DFT results

- lone Ir adatom on 3% biaxially compressed Mo(110): r²SCAN+rVV10 nearest Mo neighbor distance in the transition-state geometry of the most favorable hop 2.37 Å, hTS of the easiest hop (zero at the clean surface's outermost atom) 1.89 Å, Bader charge at the transition state of the lowest-barrier hop -0.81 e, magnitude of the adatom's Hirshfeld magnetic moment (spin only) at the easiest hop's transition state 0.00 Bohr magnetons